Calculated properties

Crystal & Symmetry & Case & Theory & net atomic charge of I from Bader analysis, defect charge state +1 [e] \\
\hline
MgZnSe2 & P-4m2 & I on Se's site, an ordered alloy & r²SCAN+rVV10 & -0.68 \\